DFT results

Calculations on PdPt<sub>5</sub>Ti<sub>4</sub> (P4/mmm) with PET-MAD-S 1.6 (machine-learned potential) yield a bulk modulus B of 178 GPa.